{"compound": "a-InGaZnO4", "system": "Ga atom (bonded to 4 O; 2.48 Å from the defect) at interstitial H (charge -1; as a hydroxyl; nearest metals Zn at 2.4 Å, Ga at 2.5 Å, Ga at 2.5 Å, In at 2.7 Å and Zn at 3.2 Å)", "method": "r²SCAN", "remark": "not checked against measurements; a learned potential made the glass; metals trap two of the electrons, and in HSE06 such forms are almost never as stable as charge +1; includes a lasting rearrangement of the glass; without the cell's charged background, about 0.2 eV higher per unit of positive charge; with the core hole its sign may differ", "initial-state Ga 1s core-level binding energy shift relative to the Ga average in the defect-free film [eV]": -0.09, "initial-state Ga 1s core-level shift (CLS) from the same atom's binding energy in the pristine structure [eV]": -0.16}